DFT results

When La6RuSn2 [P-62m] is calculated with r2SCAN, the Ru magnetic moment is 0.05 μ_B and the Sn magnetic moment is -0.03 μ_B. When KReF6 [R-3m] is calculated with r2SCAN, the Re magnetic moment is 0.91 μ_B and the F magnetic moment is 0.06 μ_B. We ran r2SCAN+U on MnSbO4 [I4_1md] and found that its Mn magnetic moment is 3.40 μ_B. We ran r2SCAN+rVV10 on Tl3Bi2MnSe6 [C2/m] and found that its Mn magnetic moment is 4.15 μ_B. We ran r2SCAN on PuPd5 [Cmmm] and found that its Pu magnetic moment is 4.25 μ_B. We ran r2SCAN on ZrFe4Cu [F-43m] and found that its Zr magnetic moment is -0.59 μ_B and its Fe magnetic moment is 2.57 μ_B. When YZrFe4Si4 [P4/mmm] is calculated with r2SCAN, the Zr magnetic moment is 0.05 μ_B and the Fe magnetic moment is 2.58 μ_B. Experiment gives CuCr2Te4 (Fd-3m) an ordered moment of 1.982 μB (spinel, for Cr, 298 K, B site). When CuCr2Te4 [Fd-3m] is calculated with r2SCAN+rVV10, the Cu magnetic moment is -0.10 μ_B, the Cr magnetic moment is 3.07 μ_B and the Te magnetic moment is -0.15 μ_B. When Ac2VN3 [C2/c] is calculated with r2SCAN, the V magnetic moment is 0.41 μ_B. When EuCrH5 [Pnma] is calculated with r2SCAN, the Eu magnetic moment is 6.56 μ_B and the Cr magnetic moment is -1.93 μ_B. When LaMnAgSi2 [I-4m2] is calculated with r2SCAN, the La magnetic moment is 0.04 μ_B, the Mn magnetic moment is 3.79 μ_B and the Si magnetic moment is -0.05 μ_B. We ran r2SCAN on EuPdP [P6_3/mmc] and found that its Eu magnetic moment is 6.68 μ_B, its Pd magnetic moment is -0.06 μ_B and its P magnetic moment is -0.07 μ_B. We ran r2SCAN+rVV10 on PaHTeBr [R3m] and found that its Pa magnetic moment is 0.77 μ_B and its Te magnetic moment is -0.05 μ_B. When NaPtVO5 [C2/c] is calculated with r2SCAN, the Pt magnetic moment is 0.04 μ_B and the V magnetic moment is -0.04 μ_B. We ran r2SCAN on CrMnRuGe [F-43m] and found that its Cr magnetic moment is -2.73 μ_B, its Mn magnetic moment is 3.59 μ_B, its Ru magnetic moment is 0.20 μ_B and its Ge magnetic moment is 0.07 μ_B. When Cs2LaCeS4 [P-3m1] is calculated with r2SCAN+rVV10, the Ce magnetic moment is 1.00 μ_B.